Computed values

binary-encounter-Bethe (BEB) theory on Hartree-Fock orbitals with an ωB97M-V threshold run on gaseous NI2, name: nitrogen diiodide (remark: not checked against measurements; its ionization threshold is unsure) finished: electron-impact ionization rate coefficient (Maxwellian electrons, kT = 2 eV) = 5.7e-16 m³/s, electron-impact ionization rate coefficient (Maxwellian electrons, kT = 3 eV) = 4.1e-15 m³/s
binary-encounter-Bethe (BEB) theory on G0W0 levels//ωB97X-D3(BJ) run on gaseous GeF2, name: difluorogermylene (remark: not checked against measurements) finished: electron-impact ionization rate coefficient (Maxwellian electrons, kT = 2 eV) = 4.2e-17 m³/s, electron-impact ionization rate coefficient (Maxwellian electrons, kT = 3 eV) = 4.9e-16 m³/s, electron-impact ionization rate coefficient (Maxwellian electrons, kT = 5 eV) = 4.3e-15 m³/s, electron-impact ionization rate coefficient (Maxwellian electrons, kT = 10 eV) = 2.8e-14 m³/s
binary-encounter-Bethe (BEB) theory on G0W0 levels//ωB97X-D3(BJ) run on gaseous InF3(PMe3), name: trifluoro(trimethylphosphine)indium (remark: not checked against measurements) finished: electron-impact ionization rate coefficient (Maxwellian electrons, kT = 2 eV) = 1.7e-16 m³/s, electron-impact ionization rate coefficient (Maxwellian electrons, kT = 3 eV) = 2e-15 m³/s, electron-impact ionization rate coefficient (Maxwellian electrons, kT = 5 eV) = 1.7e-14 m³/s, electron-impact ionization rate coefficient (Maxwellian electrons, kT = 10 eV) = 1.1e-13 m³/s
binary-encounter-Bethe (BEB) theory on G0W0 levels//ωB97X-D3(BJ) run on gaseous HfCl3(OtBu), name: (tert-butoxo)trichlorohafnium (remark: not checked against measurements) finished: electron-impact ionization rate coefficient (Maxwellian electrons, kT = 2 eV) = 4e-16 m³/s, electron-impact ionization rate coefficient (Maxwellian electrons, kT = 3 eV) = 4.2e-15 m³/s, electron-impact ionization rate coefficient (Maxwellian electrons, kT = 5 eV) = 3.2e-14 m³/s, electron-impact ionization rate coefficient (Maxwellian electrons, kT = 10 eV) = 1.8e-13 m³/s